Crystal; Space group; Case; Method; Remark; Result
Sr2TiRuO6; Fm-3m; -; DFT (PBEsol); -; "spin polarisation in the vicinity of the Fermi level -27.23 %; G_H 100.6 GPa; isotropic Young's modulus in the Voigt–Reuss–Hill (VRH) scheme 256.6 GPa; elastic stiffness coefficient c11 352.1 GPa; elastic stiffness coefficient c12 108.6 GPa; elastic stiffness coefficient c44 88.59 GPa"
Ga3Co4V; I4/mmm; -; MACE-MPA-0 (machine-learned potential); without LO-TO splitting; top zone-centre optical mode 249 cm-1
Cu2MgBa; P63/mmc; -; r2SCAN+rVV10+SOC; doubtful: it includes the strain energy of another functional's geometry; enthalpy of formation 0.0 eV per atom
Au4Ba3; Immm; (010) surface, 11.7 Å film; r2SCAN meta-GGA; -; work function Φ 2.5 eV
NiSbTe; P213; (001) surface, 9.4 Å film; r2SCAN meta-GGA; -; work function Φ 4.5 eV
InScY2N; P4/mmm; -; HSE06 hybrid DFT; -; theoretical electronic band gap 0.0 eV
TlRuF6; R-3; Pd at the Ru position (PdRu), 1 in 4; r2SCAN+rVV10; -; "theoretical largest energy gap near the Fermi level 0.816 eV; theoretical HOMO-LUMO energy gap ΔE_HL 0.000 eV"
FeLi2Br4; Cmmm; Ga at the Fe position (GaFe), 1 in 4; DFT (PBEsol); -; "total magnetic moment per cell 11 μ_B; maximum site-projected spin moment 3.409 μ_B"
Ni2PtCo3; -; slab cut parallel to the (100) plane, about 11 Å thick (on the ordered crystal's own axes), with Pd for the outermost Ni; DFT (PBEsol); -; "nearest-neighbor distance averaged over all atoms 2.427 Å; vertical distance between the top and bottom atoms 10.28 Å; shortest interatomic distance between a substituted site and the remainder of the film 2.499 Å"
La4YAu5; P4/mmm; -; BEEF-vdW; -; electronic density of states near the Fermi level (within about 0.2 eV) 0.944 states/eV per atom
InK3Br4; I4/mmm; (100) surface, 9.8 Å film; HSE03; doubtful: it includes the strain energy of another functional's geometry; specific surface energy 0.1 J m-2
Ag2Cu; P4/nmm; (101) surface, 8.2 Å film; HISS; doubtful: it includes the strain energy of another functional's geometry; specific surface energy 1.0 J m-2
Cu2NiTi; P21/m; -; r2SCAN+rVV10; -; enthalpy of formation -0.1 eV per atom
PdMnSrAs2; I-4m2; -; r2SCAN meta-GGA; -; "transverse sound velocity v_t of the polycrystalline aggregate 2.015 km/s; Debye temperature (elastic) 244.6 K"
Zr3O2; R-3c; (10-11) surface, 9.2 Å film; HSE06 hybrid DFT; -; electronic density of states near the Fermi level (within about 0.2 eV) 0.423 states/eV per atom
cubic Li2S; -; (110) surface, 16.1 Å film; r2SCAN meta-GGA; doubtful; "nearest-neighbor distance averaged over all atoms 2.419 Å; height difference between the highest and lowest nuclei in the film 13.91 Å; shortest nearest-neighbor distance 2.373 Å"